| Formula | Space group | Functional | Remark | Result |
|---|---|---|---|---|
| NaScHfO4 | Pmc21, #26 | HSE06 | - | calculated minimum direct energy gap 5.83 eV; calculated band gap including spin-orbit coupling 5.83 eV |
| Zr2NbC2 | C2/m, #12 | r2SCAN | - | atomic volume 15 Å^3/atom |
| Sr2CuFeO6 | P4/mmm | r2SCAN | - | formation energy -1.9 eV atom⁻¹ |
| TiCu2(001) surface | Cmcm, #63 | r2SCAN | on (001), with the saddle 0.31 eV below the gas | dissociative adsorption barrier of gas-phase NH3 (r2SCAN) 0.00 eV |